## VIr2Rh [P4/mmm]
BEEF-vdW results
elastic constant C$_{13}$: 196.6 GPa
elastic constant C$_{33}$: 458.0 GPa
elastic constant C$_{44}$: 233.3 GPa
Poisson's ratio ν$_H$ in the Hill approximation: 0.228
polycrystalline longitudinal sound velocity: 5.832 km/s
polycrystalline shear wave velocity: 3.463 km/s

## Y2AgGe [Amm2]
WC results
DOS within ~0.2 eV of E$_F$: 0.725 states/eV per atom
average Fermi velocity: 2.681 10⁵ m/s